Computed values

compound  case  method  remark  change in ionisation energy from the bare film (from the bulk band edge, mean of both faces) [eV]
substrate-free Hf₀.₅Zr₀.₅O₂ film with a thickness of 8 cation layers, cut parallel to the (101) plane of the polar Pca21 crystal  polarization along c, alternating Hf and Zr planes, 3 O replaced by NH per 37 Å² cell on each surface  HSE06 on r2SCAN+rVV10 geometries  not checked against measurements; the bare film is only metastable; it may have no barrier to the lower form; sensitive to the arrangement of H; only metastable  -0.87
unsupported (2̄01) nanosheet of 6 cation layers taken from the θ polymorph of Al₂O₃ (C2/m)  planes indexed in a 11.8 × 2.9 × 5.6 Å lattice, (2×1) surface mesh, loading of 4 H₂O/41 Å² on each face  one-shot HSE06 on r2SCAN+rVV10 orbitals and geometries  not checked against measurements; some molecules are loosely bound and turn easily; sensitive to the arrangement of H  -1.30